{"formula": "reaction MoCp2* + O* → Mo(Cp)* + cyclo[CH(O)CHCHCHCH]* on Mo(111)", "xc": "harmonic transition-state theory on optB88-vdW//rev-vdW-DF2", "remark": "the same calculation in rev-vdW-DF2 missed its lab check on barriers; an adsorbate's ring lies on the surface, and has nearly left its metal; only an estimate, as no saddle converged", "lg(kf/s⁻¹) at 200 °C, site-normalised, unit coverages": -9.4, "lg(kf/s⁻¹) at 300 °C, site-normalised, unit coverages": -5.6, "lg(kf/s⁻¹) at 400 °C, site-normalised, unit coverages": -2.8}
{"formula": "dimerized (100) surface of Si0.5Ge0.5 with (2×1) periodicity and one hydrogen atom adsorbed on each dimer atom", "case": "C atom (in C4H10AlO; bonded to H, O and 2 C) of the adsorbed product of the step Si-H* + AlMe2(OiPr) → Si-AlMe(OiPr)* + CH4, areal coverage of 0.82 per square nanometer", "xc": "PBEsol ΔSCF on r2SCAN+rVV10 geometries", "remark": "its lab check passed, but had no case like this; one random arrangement of the alloy; the product may have lower forms", "EB(C 1s) (adsorbate-free surface E_vac = 0, calibrated to one experimental line) [eV]": 290.85}
{"formula": "gaseous Ru(cod)", "case": "name: (1,5-cyclooctadiene)ruthenium", "xc": "binary-encounter-Bethe (BEB) theory on G0W0 levels//ωB97X-D3(BJ)", "remark": "not checked against measurements", "peak value of the total electron ionisation cross-section Q_ion [Å²]": 31.9, "electron energy at the peak of the ionisation cross section [eV]": 68}
{"formula": "thermal ALD of Ni on Ni(111) from Ni(Me-amd)2, then O2, then CH3OH", "case": "doses: 10 Pa for 2 s then 100 Pa for 10 s then 100 Pa for 10 s, with 5 s purges, Me-amd: N,N'-dimethylacetamidinate", "xc": "a mean-field microkinetic model on rev-vdW-DF2 (worse than guessing on published processes)", "remark": "this model missed its lab check; may miss an oxide, with no Hubbard U; the model has no sink for the precursor's carbon, so any that stays limits growth; no sign that the precursor is stable; saturation is unsure, as dense layers rebuild the surface; rests on which adsorbates are assumed to crowd each other; the precursor may go on decomposing, so the real window may end far lower; the film may be impure", "upper bound of the ALD temperature window, 50–400 °C scan [°C]": 400}
{"formula": "fluorinated m-HfO2(-111) slab with 18.3 F atoms per nm² of surface", "case": "surface F atom (bonded to 2 Hf, and to Zr of the adsorbate; 0.4 Å below the adsorbate-free surface's top heavy atom; F-Hf 2.13 to 2.18 Å, F-adsorbate Zr 2.26 Å) beside intact adsorbed Zr(NMe2)4, areal coverage of 0.76 per square nanometer", "xc": "HSE06 ΔSCF on r2SCAN+rVV10 geometries", "remark": "its lab check passed, but had no case like this; the surface is metastable, as it has a lower form; a bond of the surface opens", "EB(F 1s) (adsorbate-free surface E_vac = 0, calibrated to one experimental line) [eV]": 693.41}
{"formula": "SiH3N(CH3)2* → SiH2N(CH3)2* + H* on Si-terminated C54-TiSi2(111) with 8.8 Br/nm² preadsorbed", "case": "lateral cell area: 1.36 nm²", "xc": "harmonic transition-state theory on rev-vdW-DF2", "remark": "this method missed its lab check on clean surfaces' barriers; the layer has a lower arrangement that the search missed; the surface itself rearranges; the search may have missed a lower arrangement of the layer; may include a further rebuilding of the surface; the layer is metastable; may be too fast, as any rise to the separated fragments isn't counted", "base-10 logarithm of the reaction probability per incident gas molecule at 300 °C, if not blocked by the layer": -13.0}
{"formula": "CuAu-I ordered In0.5Ga0.5As", "sg": "P-4m2", "case": "In vacancy next to a Te-for-As substitution, In and Ga in alternate (001) planes (the real alloy is mostly random), charge -2, atom: In with 3 As at 2.62 to 2.63 Å and 1 Te at 2.81 Å, 2.8 Å from the defect", "xc": "r²SCAN", "ground-state partial charge on indium from Bader analysis [e]": 0.68, "change in In Bader charge relative to the perfect crystal [e]": -0.03}
{"formula": "the gas-phase dissociation Cr(CO)4(OH2) → Cr(CO)4 + H2O", "xc": "PBE0-D3(BJ)//ωB97X-D3(BJ)", "remark": "not checked against measurements", "BDE(0 K) [eV]": 1.02}
{"formula": "amorphous ternary oxide containing indium and gallium in a mole ratio of 1 to 1", "case": "Ga atom (bonded to 4 O; 3.35 Å from the defect) at an O vacancy with one H 2.1 Å away (charge -1; as H on metal; the missing O was bonded to 3 Ga; the metals nearest to the vacant site are Ga at 1.7 Å, In at 1.7 Å, Ga at 2.7 Å, Ga at 3.3 Å and Ga at 3.4 Å)", "xc": "r²SCAN", "remark": "not checked against measurements; a learned potential made the glass; metals trap two of the electrons, and in HSE06 such forms are almost never as stable as charge +1; includes a lasting rearrangement of the glass; without the cell's charged background, about 0.2 eV higher per unit of positive charge; with the core hole its sign may differ", "initial-state Ga 1s core-level binding energy shift relative to the Ga average in the defect-free film [eV]": 0.19, "initial-state Ga 1s core-level shift (CLS) from the same atom's binding energy in the pristine structure [eV]": 0.17}
{"formula": "cubic BAs", "sg": "F-43m", "case": "C-for-As substitution next to antisite As on the B sublattice, charge -1, atom: As with 1 C at 2.16 Å and 3 As at 2.45 to 2.47 Å, part of the defect", "xc": "r2SCAN ΔSCF", "remark": "such values missed their lab check; one k-point can split like atoms by about 0.3 eV", "initial-state term of ΔEB(As 3d) (defective minus perfect crystal) [eV]": -0.24}
{"formula": "splitting of SiH3CH3* into CH3* and SiH3* on the silicon-terminated (10-12) face of NbSi2 already carrying 16.3 adsorbed fluorine atoms per square nanometer", "case": "lateral cell area: 1.53 nm²", "xc": "harmonic transition-state theory on rev-vdW-DF2", "remark": "this method missed its lab check on clean surfaces' barriers; the surface itself rearranges; it may split as it lands; the layer has a lower arrangement that the search missed; the layer rearranges into a higher form than its reference, and a lower one may exist; may include a further rebuilding of the surface; a lower path, on which other bonds change too, may exist", "log10(kf/s⁻¹) at 200 °C": -37.3, "log10(kf/s⁻¹) at 300 °C": -28.8, "log10(kf/s⁻¹) at 400 °C": -22.9}
{"formula": "reaction Ru(hfac)2(CO)2(g) + 5/3 O3(g) → Ru(s) + 2 CF3CHO(g) + 3 CF2O(g) + CO2(g) + 4 CO(g)", "case": "hfac: hexafluoroacetylacetonate", "xc": "RPBE//rev-vdW-DF2", "remark": "this method missed its lab check, putting depositions too far uphill", "reaction energy (electronic) [eV]": -8.49, "ΔrG at 200 °C, pi = 1 bar for every gas [eV]": -14.98, "ΔrG at 300 °C, pi = 1 bar for every gas [eV]": -16.23, "ΔrG at 400 °C, pi = 1 bar for every gas [eV]": -17.46}
{"formula": "beta-Ga2O3", "sg": "C2/m", "case": "Be on Ga's site next to F on O's site, charge +1, spin 1/2, on the Ga site with 4 O at a mean 1.84 Å and the O site with 3 Ga at a mean 1.91 Å, about C1 symmetry, nucleus: Ga with 4 O at 1.81 to 1.93 Å, 1.93 Å from the atom with the most spin", "xc": "PBEsol on HSE06 geometries", "remark": "the isotropic part lacks core polarization", "gallium-69 contact hyperfine constant [MHz]": -59.5, "Ga-69 dipolar hyperfine constant A_dip (A∥ = A_iso + 2A_dip) [MHz]": -1.28}
{"formula": "Ta2C", "sg": "P-3m1", "case": "vacancy-mediated La diffusion, substituting for Ta, as a complex with a vacant Ta site", "xc": "r²SCAN", "remark": "not checked against measurements", "Eb(solute–vacancy), with Eb > 0 for attraction [eV]": 2.98}
{"formula": "bilayer of α-In2Se3-type Ga2Te3 (fourfold side down) in AbBcA BcCaB stacking", "case": "stacking sequence read from the bottom up, capital letters denote anions", "xc": "r2SCAN+rVV10", "remark": "not checked against measurements; rough, as the gap is nearly or fully closed; a layer's own planes slip at some shifts, so it may keep its form only by symmetry", "computed E_gap [eV]": 0.00}
{"formula": "beta-Si3N4", "case": "H interstitial next to a C-for-N substitution, 3-fold Si-coordinated N site, mean distance 1.74 Å, total magnetic moment 1 μB for q = -1 and 0 μB for q = -2, metastable configuration for q = -2", "xc": "DD-r2SCAN + one-dimensional multiphonon theory with HSE06 coupling", "remark": "one charge is never the lowest (negative U); the pair isn't bound at some charges; such values missed their lab check badly, and real capture can be far faster", "direct nonradiative multiphonon electron capture cross section at T = 300 K, initial charge state -1 [cm²]": 2.9e-19}